Simulation summary

BaSrZrO$_4$ (space group I4mm, #107)
functional: r2SCAN
energy offset between the first and second valence bands: 0.10 eV

Cs$_2$LiAmBr$_6$ (space group Fm$\bar{3}$m, #225)
functional: r2SCAN+rVV10
theoretical minimum direct band gap: 0.48 eV
theoretical energy gap including spin-orbit interaction: 0.35 eV

RhIr (space group I41/amd), 193Ir Mössbauer spectrum
functional: r2SCAN
δ(Ir) relative to metallic Ir: 0.45 mm/s

MgZnGa$_4$ (space group P$\bar{1}$, #2)
functional: r2SCAN
volume per atom: 18 Å3/atom

Rb$_2$InHCl$_6$ (space group Cm, #8)
functional: r2SCAN+rVV10
average Bader charge of Rb: 0.88 e
average Bader charge of In: 1.70 e
average Bader charge of H: 0.37 e
average Bader charge of Cl: -0.64 e

MgZr$_2$Rh$_2$ (space group Immm, #71)
functional: r2SCAN
imaginary dielectric function ε$_2$ (interband only) at 3 eV: 19
imaginary dielectric function ε$_2$ (interband only) at 5 eV: 9.5

Sr$_2$PdCuAs$_4$ (space group Amm2, #38)
functional: r2SCAN
volume per atom: 22 Å3/atom

Rb2TlBiBr6 (space group P21/c)
functional: r2SCAN+rVV10
volume per atom: 37 Å3/atom

Fe$_3$Co (space group Cmcm, #63)
functional: r2SCAN
imaginary dielectric function ε$_2$ (interband only) at 3 eV: 16
imaginary dielectric function ε$_2$ (interband only) at 5 eV: 5.9

C$_3$BiH$_9$ (space group P$\bar{1}$, #2)
functional: r2SCAN+rVV10
electron occupation of the 2p subshell per carbon atom: 3.6
centre of gravity of the occupied C 2p states with respect to the top of the valence band: -3.77 eV
electron occupation of the 6s subshell per bismuth atom: 1.7
centre of gravity of the occupied Bi 6s states with respect to the top of the valence band: -8.77 eV
electron occupation of the 6p subshell per bismuth atom: 2.6
centre of gravity of the occupied Bi 6p states with respect to the top of the valence band: -1.37 eV

Ca$_2$InSbO$_6$ (space group C2/m, #12)
functional: r2SCAN
electron m* (∥ b): 0.35 m_e
effective mass of electrons normal to the (100) plane: 0.39 m_e
conduction-band effective mass along c: 0.47 m_e

Li$_4$SmTb$_3$Se$_8$ (space group R$\bar{3}$m, #166)
functional: r2SCAN
energy offset between the first and second valence bands: 0.06 eV

Y$_2$Rh$_2$Sn$_3$ (space group C2/m, #12)
functional: r2SCAN
C11: 163 GPa
C12: 77.7 GPa
C13: 66.2 GPa
C22: 169 GPa
C23: 98.9 GPa
C33: 161 GPa

V$_2$Rh$_3$Pt$_3$ (space group Pm, #6)
functional: r2SCAN + spin-orbit coupling
magnetocrystalline anisotropy energy per unit volume: 0.49 MJ/m³
magnetocrystalline anisotropy (MCA): 0.086 meV per magnetic atom

MoPt$_9$Sn$_2$ (space group P4/mmm, #123)
functional: r2SCAN
magnetic moment at the Mo site: 1.10 μB

CH$_3$NdO$_7$S (space group P4$_3$, #78)
functional: r2SCAN+rVV10
C16: 4.0 GPa

Mg$_3$Pd$_4$ (space group R$\bar{3}$, #148)
functional: r2SCAN
average volume of magnesium atoms by Bader partitioning: 5.4 Å³
average volume of palladium atoms by Bader partitioning: 23.0 Å³

Sc$_5$Ni$_2$Ge (space group I4/mcm, #140)
functional: r2SCAN
bulk modulus: 87 GPa

ScMg$_2$Rh (space group P4mm, #99)
functional: r2SCAN
volume per atom: 19 Å3/atom

LaGaSi (space group P6$_3$/mmc, #194)
functional: r2SCAN
E$_{form}$: -0.8 eV atom⁻¹

Cs$_3$CaV$_2$O$_8$ (space group C2/m, #12)
functional: r2SCAN
electron occupation of the 5p subshell per cesium atom: 5.9
centroid of the occupied Cs 5p PDOS (E$_F$ = 0): -6.27 eV
electron occupation of the 3d subshell per vanadium atom: 3.0
centroid of the occupied V 3d PDOS (E$_F$ = 0): -2.68 eV
electron occupation of the 2p subshell per oxygen atom: 4.9
centroid of the occupied O 2p PDOS (E$_F$ = 0): -1.67 eV

C6H2N6O2 (space group P21/c)
functional: r2SCAN+rVV10
shortest H–N bond length: 1.02 Å
shortest C–O bond length: 1.22 Å
NN N–N separation: 1.31 Å
shortest C–N bond length: 1.33 Å

Au2InSn2 (space group P21/m)
functional: r2SCAN
Au 5d projected DOS at the Fermi level (states/eV per Au atom): 0.087
In 5s projected DOS at the Fermi level (states/eV per In atom): 0.12
In 5p projected DOS at the Fermi level (states/eV per In atom): 0.42
Sn 5s projected DOS at the Fermi level (states/eV per Sn atom): 0.085
Sn 5p projected DOS at the Fermi level (states/eV per Sn atom): 0.47

BaSn2Bi2 (space group R-3m)
functional: HSE06
theoretical energy gap: 0.0 eV